Crystal; Symmetry; System; Method; Remark; Result
(1 1 2̄) double perovskite Ca₂CoTeO₆ surface; -; terminated by 0.5 O (out of 2 O), with a half-occupied layer of CoTe, 1.5 O (out of 2 O) and O beneath; r2SCAN+U; -; surface energy σ 1.29 J/m²
(1 0 3) Ca₂SnSe₃ surface; Immm; Ca₂SnSe₃-terminated, with Ca₂SnSe₃ beneath, from the bulk band edges; HSE; -; EA 2.40 eV
3C-SiC; F4̄3m; Rh incorporated on the Si sublattice; DD-RSH-CAM; further charges may be stable; "ZPL (h⁺ capture at q = 0) 1.85 eV; Franck–Condon relaxation energy on hole trapping by the 0 charge state 0.29 eV; mean phonon energy of the q → q + 1 hole-capture transition with q = 0 84 meV; S (Huang–Rhys, lower bound) for h⁺ capture at q = 0 3.4; classical activation energy for non-radiative capture of a hole by the defect with charge 0 2.13 eV; luminescence peak if a centre of charge 0 captures a hole radiatively 1.57 eV"
CaAgSbTe₃; P2₁/m; Sr incorporated on the Ag sublattice, defect formation energy minimized over growth conditions; r2SCAN+rVV10 with HSE06 band edges; -; "formation energy at the VBM for charge state +1 1.37 eV; formation energy at the VBM for charge state -1 3.32 eV"
(1 0 1) AgHg₂InS₄ surface; I4̄2m; terminated by a half-occupied layer of Ag, with S beneath; r2SCAN+rVV10; -; surface energy σ 0.41 J/m²
SrTeO₄; Pbcn; vacancy on the O sublattice, 8d site (0.21, 0.33, 0.13); HSE; further charges may be stable; "(2+/+) CTL above the VBM 1.54 eV; (2+/+) CTL below the CBM 2.78 eV; (+/0) CTL above the VBM 1.67 eV; (+/0) CTL below the CBM 2.65 eV"
(0 0 1) BaMg₄Si₃ surface; P4/mmm; terminated by a half-occupied layer of Ba, with Si beneath; r²SCAN; -; scalar surface stress ½ Tr f (positive if tensile) 1.1 N/m
Li₂Pt(IO₃)₆; P3; Pt antisite on the Li site, 1b site (1/3, 2/3, 0.45); DD-RSH-CAM; further charges may be stable; "(3+/2+) CTL above the VBM 1.77 eV; (3+/2+) CTL below the CBM 3.14 eV; (2+/+) CTL above the VBM 2.22 eV; (2+/+) CTL below the CBM 2.69 eV"